At the PET-OMAD-S (machine-learned potential) level, AgCu3 [Pmmn] (remark: without LO-TO splitting) shows a maximum zone-center phonon frequency (no LO-TO splitting) of 246 cm^-1.